compound  space group  system  theory  remark  result
gaseous Ni(CO)3(py)  -  name: tricarbonyl(pyridine)nickel  ωB97M-V//ωB97X-D3(BJ)  -  E(cation, optimized) − E(cation, neutral geometry) -0.64 eV
the gas-phase reaction HfCl4 + cyclo[OSiH2OSiH2OSiH2] → Hf(OSiH2OSiH2OSiH2Cl)Cl3  -  second reactant: a molecular model of a siloxane ring of three Si; surface modeled: silica  PBE0-D3(BJ)//ωB97X-D3(BJ)  not checked against measurements  activation enthalpy ΔH‡ at 298 K for the singlet pathway from isolated reactants 38.3 kJ mol⁻¹
the gas-phase ligand exchange WOCl4 + AlH3 → WH(O)Cl3 + AlH2Cl  -  -  CCSD(T)//ωB97X-D3(BJ)  not checked against measurements  enthalpy of reaction at 298 K -88.6 kJ mol⁻¹
gaseous Rh(NH3)  -  name: amminerhodium  PBE0-D3(BJ)//ωB97X-D3(BJ)  -  quartet-state electronic energy with respect to the doublet state 0.32 eV
HCl-covered Si(111):H (one H atop each top-layer Si atom, 2.6 adsorbed HCl per nm²)  -  cell area 1.15 nm²  r2SCAN+rVV10  a rebuilt layer, which a real surface needn't reach; this method missed its lab check on level shifts  highest occupied state of the slab relative to the vacuum level -5.35 eV; E_CBM − E_vac of the slab -3.93 eV
TiAl3  I4/mmm, #139  substrate-free layer, 0.23 nm thick, parallel to the (112) plane, D022 structure, 1 atomic layer  PBEsol on rescaled r2SCAN geometries  -  Fermi-level DOS per atom 0.840 states/(eV atom)
ordered In0.125Al0.875N  Cm, #8  Fe_i defect, chemically ordered alloy  HSE06 hybrid DFT  a lower state may be missing; less sure for a partly filled d or f shell; the host's gap may be too narrow; this method missed its lab check  trap level E_t − E_v (+3/+2) 0.50 eV; trap depth E_c − E_t (+3/+2) 4.05 eV; trap level E_t − E_v (+2/+1) 2.10 eV; trap depth E_c − E_t (+2/+1) 2.45 eV; trap level E_t − E_v (+1/0) 3.73 eV; trap depth E_c − E_t (+1/0) 0.82 eV
reaction [Ti(OH)4(H2O)2] + C3H4O4 ⇌ [TiO(C3H2O4)(H2O)3] + 2 H2O in aqueous solution  -  ligand, in any protonation state: malonate  PBE0-D3(BJ)/SMD//B3LYP-D4 with no outer waters  not checked against measurements, and ωB97M-V/SMD's mean absolute error on binding constants is 8.1 log units  logarithmic equilibrium constant log K at 25 °C 8.6
MgCp2 adsorbed on AlN(0001), with NH2 on three in four of the top Al atoms and NH3 on the rest  -  molecularly adsorbed at 1.00 per nm²  rev-vdW-DF2//r2SCAN+rVV10  not checked against measurements; the slab has an unscreened polarization field  electronic adsorption energy ΔE_ads, exothermic negative -0.44 eV
gas-phase dissociative ionization e⁻ + GaMe2(CF3) → GaMe2 + CF3⁺ + 2 e⁻  -  -  ωB97M-V//ωB97X-D3(BJ)  not checked against measurements  thermodynamic threshold energy at 0 K 12.26 eV
ordered Hf0.5Zr0.5O2  Pc, #7  Pt_i defect, ordered phase of the alloy, lowest-energy point on the hopping path  HSE06 hybrid DFT  a rival form or path lies close; not checked against measurements  minimum principal component of the elastic dipole tensor for q = 0 (positive = expansive) 23.2 eV; intermediate eigenvalue of the elastic dipole tensor in charge state 0 (positive for lattice expansion) 30.4 eV; elastic dipole tensor, max. principal value (q = 0, > 0 for expansion) 36.0 eV
Al substituting for Ti at the coincidence interface of C54 TiSi2(001) with Ru(0001)  -  1 solute atom per 0.79 nm², 1:3 surface cell match, 29.9° rotation, Ru strained by 2% and 1.4%, a < b < c setting  r2SCAN meta-GGA  this method missed its lab check; an idealized interface, with no sites tried inside the Ru; the conductor would break within itself first  effect of solute on work of separation, per solute atom, Rice-Wang (positive = cohesion-enhancing, negative = embrittling), TiSi2-side fracture surface carrying the solute -0.28 eV; W_sep(segregated) − W_sep(clean) per unit area, solute on the TiSi2 fracture surface -0.06 J/m2
aqueous SiH2(OSiH3)-OSiH3  -  before any attack on the bond shown by the dash  B3LYP-D4/C-PCM  -  Si–O_LG distance (LG: leaving group) 1.635 angstrom
the reaction 4 MoOCl3(g) + 4 CO(g) → Mo(s) + 3 MoCl4(g) + 4 CO2(g)  -  -  rev-vdW-DF2  this method missed its lab check, putting depositions too far uphill  E_elec(products) − E_elec(reactants) -2.79 eV; ΔG at 200 °C with each gas at 1 bar -1.04 eV; ΔG at 300 °C with each gas at 1 bar -0.73 eV; ΔG at 400 °C with each gas at 1 bar -0.43 eV
MoSi2  I4/mmm, #139  Au diffusion by exchange with a vacancy, Mo-site substitutional–vacancy pair, vacancy also on the Mo site  PBEsol on r2SCAN geometries  the same calculation in r2SCAN missed its lab check; may not be converged with the cell's size; an upper bound  extrinsic diffusion activation energy (fixed vacancy concentration) 5.83 eV
the reaction CH2NH2* → CH2* + NH2* on Al/Ir-terminated IrAl(110)  -  -  rev-vdW-DF2  this method missed its lab check  barrier height from the adsorbed reactant to the transition state 1.12 eV
La-doped rutile TiO2 with 1 La replacing Ti and 1 interstitial H per 8 formula units  -  lowest-energy configuration in the search, zero-stress geometry, symmetry P1, a ≤ b along the parent rutile axes  DFT (PBEsol)  the same calculation in PBEsol on the r2SCAN+rVV10 structure missed its lab check; the rutile cell is partly reconstructed  aa component of the electronic dielectric tensor 5.45; ε^∞_bb 5.60; high-frequency dielectric constant along c 6.44
gas-phase dissociative ionization e⁻ + ZnCl(acac) → ZnCl⁺ + acac + 2 e⁻  -  acac: acetylacetonato  PBE0-D3(BJ)//ωB97X-D3(BJ)  not checked against measurements  thermodynamic threshold energy at 0 K 13.00 eV
t-BaTiO3 with V_Ba at the 180° DW on (100)  -  SrTiO3-clamped a and b axes, net charge -2 on the defect, crystal coordinates (0, 0, 0) in the non-polar parent cell, defect density on the wall 1 per 65 Å²  PBEsol on r2SCAN+rVV10 geometries  not checked against measurements; uncorrected for its images' field, which can attract the wall  binding energy between defect and domain wall, E_b > 0 for attraction 0.014 eV; magnitude of ΔE between the domains on either side of the wall 0.000 eV
stepped Ir(211) with one Ir atom at a depth of 0.7 Å replaced by Al  -  -  r2SCAN+rVV10 on rescaled rev-vdW-DF2 geometries  the same calculation in rev-vdW-DF2 missed its lab check on pure metals  substitutional energy of Al at the Ir site (μ_Al and μ_Ir from the pure solids) -2.25 eV; segregation energy relative to the equivalent site 4.6 Å below the surface (negative if this site is favored) -0.81 eV
amorphous SiO2 surface bearing 4.1 OH per square nanometre  -  etch step (*O)2SiF2 + HF(g) → (*O)SiF3 + *OH (HF breaking the Si-O back bond, with a neighbouring group of the surface as the proton's relay; once the site has reacted with 1 HF), site with one Si atom initially bonded to two F (1.57, 1.58 Å) and two O (1.59, 1.61 Å), 1.45 nm² surface cell  r2SCAN+rVV10  not checked against measurements; one patch of a glass that a learned potential made; one site of one small amorphous model; the surface is metastable, as it has a lower form  adsorption energy of the unreacted molecule (negative = exothermic) -0.68 eV; reaction energy ΔE_r from the isolated reactants to the product -0.50 eV; ΔE_rxn (separated reactants → product, most favourable site found) -0.69 eV
AlRu  Pm-3m, #221  step running parallel to [011] on Al-terminated (100) terraces, unreconstructed, monatomic height  DFT (PBEsol)  the same calculation in r2SCAN+rVV10 missed its lab check  line energy of an isolated step (extrapolated from terraces 4.2 to 12.6 Å wide) 309.6 meV/Å
amorphous oxide of In and Zn in the atomic ratio 1:1  -  O atom (bonded to 2 In and 2 Zn; 2.97 Å from the defect) at an O vacancy holding two H (charge 0; as two H on metals; the missing O was bonded to 3 In and 1 Zn; nearest metals Zn at 1.9 Å, In at 2.1 Å, In at 2.2 Å, In at 2.7 Å and Zn at 3.2 Å)  r2SCAN meta-GGA  such values missed their lab check; a learned potential made the glass  ¹⁷O C_Q -1.66 MHz; quadrupolar asymmetry 0.62
NbAs  I41md, #109  substrate-free layer, 1.18 nm thick, parallel to the (001) plane, asymmetrically terminated, 8 atomic layers with Nb topmost, top-side adsorbate: O (ordered, 8.3 atoms/nm²), temperature 300 K, transport axis: in-plane <100> with the larger conductance, atomic-sphere-projected  r2SCAN meta-GGA  -  relative contribution of atomic layer 6 from the top (arsenic) to the ballistic conductance 2.0 %; relative contribution of atomic layer 7 from the top (niobium) to the ballistic conductance 13.7 %; relative contribution of atomic layer 8 from the top (arsenic) to the ballistic conductance 12.1 %
the gas-phase dissociative electron attachment e⁻ + MoMeCl3 → MoMeCl2⁻ + Cl  -  -  r2SCAN-D4//ωB97X-D3(BJ)  not checked against measurements  thermodynamic threshold energy at 0 K 1.97 eV
a-InGaZnO4 model prepared by cooling at 270 K/ps  -  O atom (bonded to 2 In and 1 Ga; to 3 In and 1 Ga without the defect; 2.84 Å from the defect) at an O vacancy holding one H (charge +1; as H on metal; the missing O was bonded to 2 In and 2 Zn; nearest metals Zn at 1.7 Å, Zn at 2.0 Å, In at 2.1 Å, In at 3.0 Å and In at 3.5 Å)  LAK on r2SCAN geometries  such values missed their lab check; a learned potential made the glass  ¹⁷O C_Q 4.21 MHz
S on a Ni site at the Σ7 (321)[-111] symmetric tilt grain boundary of CsCl-structured NiAl  -  area per solute atom of 0.92 nm²  RPBE  not checked against measurements  Rice-Wang ΔW_sep per solute, no solute migration to a better surface site after cleavage (< 0 embrittling) -1.74 eV
the second intermediate in the aqueous cleavage of the Si-N bond of Si(OH)3-NHBH2 (a cluster model of SiBN) by HF2⁻  -  3 further explicit waters, etchant at 1 mol/L, associative path; at this point: adduct  ωB97M-V/SMD//B3LYP-D4  -  Si(central)–N(leaving) Wiberg index 0.35; IAO atomic charge at the Si centre 1.92 e; partial charge on the leaving nitrogen from intrinsic atomic orbital analysis -0.84 e; Wiberg bond index (WBI) for the new Si-F bond 0.53
an isolated pair of neutral Mn and As atoms  -  lowest electronic state found  scalar-relativistic r2SCAN  -  energy gap between the two lowest electronic configurations found at 0.25 Å 0.99 eV; energy gap between the two lowest electronic configurations found at 0.7 Å 0.01 eV; energy gap between the two lowest electronic configurations found at 0.8 Å 0.19 eV; energy gap between the two lowest electronic configurations found at 0.9 Å 0.15 eV; energy gap between the two lowest electronic configurations found at 1 Å 0.15 eV; energy gap between the two lowest electronic configurations found at 1.1 Å 0.15 eV
adsorbate-free Cu2O(111)  -  ordered monolayer of the sulfonic acid C18H38O3S (R-SO3H → RSO3* + H*, R = octadecyl, H* on a surface anion)  BEEF-vdW on rev-vdW-DF2 geometries  this kind of calculation missed its lab check; a non-stoichiometric surface may be more stable; at one density or more, not every molecule is bonded to the surface; at one density or more, protons moved, so the layer isn't quite the equation's product; at one density or more, includes a rearrangement of the surface  packing density with the lower energy per molecule (3.23 vs. 4.84) 3.23 molecules/nm²
amorphous 5:1:6 indium-gallium-zinc oxide  -  H atom (neighbours Ga at 1.65 Å (which has 3 O), In at 1.88 Å (4 O); nearest O at 2.72 and 2.77 Å) at an O vacancy holding two H (charge +1; as two H on metals; the missing O was bonded to 2 In and 1 Ga; nearest metals Ga at 1.7 Å, In at 2.1 Å, Zn at 3.1 Å, In at 3.3 Å and Zn at 3.3 Å)  r2SCAN meta-GGA  a learned potential made the glass; the structure isn't a minimum in HSE06; this form is never the stable one in HSE06  ¹H Fermi contact hyperfine coupling 2.1 MHz; ¹H HFCC (smallest-magnitude principal component) 0.3 MHz; second-strongest principal hyperfine coupling to the hydrogen-1 nucleus -0.6 MHz; largest-magnitude principal value of the ¹H hyperfine tensor 6.5 MHz
Bi at the Σ3 (111)[1-10] symmetric tilt grain boundary in fcc Cu  -  substituting for Cu 2.1 Å from the boundary plane, one solute atom per 0.66 nm²  r2SCAN meta-GGA  this method missed its lab check  ΔE_seg (bulk Cu substitutional reference, negative = exothermic segregation) 0.05 eV